crystal, system, theory, remark, "C 1s core ionization energy (relative to the vacuum level of the surface with no adsorbate, calibrated using one experimental peak) [eV]"
"hydroxylated monoclinic HfO2(001), with 7.6 bridging OH per nm²", "C atom (bonded to 3 H and C; 4.4 Å above the adsorbate-free surface's top heavy atom) of intact adsorbed acetylacetone (enol), coverage 0.95 per nm²", r2SCAN ΔSCF on r2SCAN+rVV10 geometries, "its lab check passed, but had no case like this; at best metastable, as a reacted form is lower", 290.94